Calculations on CuNb13O33 (#12) with HSE06+SOC yield an undoped Seebeck coefficient along the best-conducting direction at 900 K of -681 μV/K and an undoped Seebeck coefficient along the second-best conducting direction at 900 K of -1141 μV/K.
Calculations on BaTeS3 (#62) with r²SCAN+SOC yield a thermopower S (undoped, b direction, 900 K) of -415 μV/K and a S_c (undoped, 900 K) of 530 μV/K.
Calculations on ZrSe5 (#63) with HSE06+SOC yield an intrinsic Seebeck coefficient at 300 K of -17 μV/K and an intrinsic Seebeck coefficient at 600 K of -12 μV/K.
Calculations on Ca4BiAsO (I4mm) with HSE06+SOC yield an intrinsic a-axis thermopower at 600 K of -1 μV/K and an intrinsic a-axis thermopower at 900 K of -17 μV/K.